{"compound": "CsCl-type CoFe", "system": "neutral iron vacancy defect (Vac(Fe)), 32-atom simulation cell", "method": "PBE", "mean outward shift of the defect site's first shell of neighbours [Å]": -0.014, "largest shift of a host atom [Å]": 0.025}
{"compound": "CSi₃", "space_group": "P4̄m2", "system": "neutral carbon on the silicon site (C(Si)) (next to 4 Si), 32-atom simulation cell", "method": "PBEsol", "mean outward shift of the defect site's first shell of neighbours [Å]": -0.312, "largest shift of a host atom [Å]": 0.317}